Calculated properties

* α-copper indium diselenide, (001) biaxial strain, ε = +0.75%: DFT (PBEsol) strain along the (001) plane normal -1.015 %
* MoWO6 (P4mm), -2.4% biaxial strain in the (001) plane: DFT (PBE) strain along the (001) plane normal 5.015 %
* TiSiN (#109), (001) biaxial strain, ε = -0.8%: DFT (PBE) strain along the (001) plane normal 0.744 %
* Mg2SnSiN4 (#82), (001) biaxial strain, ε = +1.5%: DFT (PBEsol) strain along the (001) plane normal -2.152 %
* ZrCuSiAs (#129), (001) biaxial strain, ε = +1%: r2SCAN meta-GGA strain along the (001) plane normal -0.934 %
* W3MoO12 (P4), -1.5% biaxial strain in the (001) plane: DFT (PBEsol) strain along the (001) plane normal 0.521 %
* Ba2HfTe4 (#139), (001) biaxial strain, ε = +1.6%: DFT (PBEsol) strain along the (001) plane normal -0.872 %
* γ′-Fe2Ni2N, (001) biaxial strain, ε = -1.2%: DFT (PBE) strain along the (001) plane normal 0.827 %
* HfZrTi2O8 (#82), (001) biaxial strain, ε = +0.5%: DFT (PBE) strain along the (001) plane normal -0.388 %
* MgV2O4 (#141), (001) biaxial strain, ε = +1%: DFT (PBEsol) strain along the (001) plane normal -1.285 %
* TiMoC (#119), (001) biaxial strain, ε = -1%: DFT (PBE) strain along the (001) plane normal 0.887 %
* lithium orthoantimonate (Li3SbO4) (#139), (001) biaxial strain, ε = +2.4%: DFT (PBEsol) strain along the (001) plane normal -1.966 %
* rutile stannic oxide, (001) biaxial strain, ε = +1%: DFT (PBE) strain along the (001) plane normal -0.657 %
* CaPb2Zr3O9 (#99), (001) biaxial strain, ε = -1.5%: DFT (PBEsol) strain along the (001) plane normal 2.116 %
* KLaZr2O6 (#121), (001) biaxial strain, ε = +2.4%: r2SCAN meta-GGA strain along the (001) plane normal -1.421 %
* ordered Ni3Ge0.5Si0.5 (#123), (001) biaxial strain, ε = -2.4%: DFT (PBEsol) strain along the (001) plane normal 2.487 %
* Ba2YCu3O8 (#123), (001) biaxial strain, ε = -3%: r2SCAN meta-GGA strain along the (001) plane normal 2.397 %
* MnZnTe2 (#115), (001) biaxial strain, ε = +0.75%: DFT (PBEsol) strain along the (001) plane normal -0.944 %
* Ga3AsSb2 (#119), (001) biaxial strain, ε = -3%: DFT (PBEsol) strain along the (001) plane normal 2.702 %
* Na6AsPSe8 (P-4), -1.5% biaxial strain in the (001) plane: DFT (PBEsol) strain along the (001) plane normal 1.374 %
* ordered MgS0.5Se0.5 (#115), (001) biaxial strain, ε = +2.4%: DFT (PBE) strain along the (001) plane normal -3.492 %
* ZrTi2N3 (#139), (001) biaxial strain, ε = -2%: DFT (PBEsol) strain along the (001) plane normal 0.876 %
* SrAg2Si2 (#139), (001) biaxial strain, ε = -2%: DFT (PBEsol) strain along the (001) plane normal 1.731 %
* AuAlTeSe (#129), (001) biaxial strain, ε = -1.5%: rev-vdW-DF2 strain along the (001) plane normal 2.221 %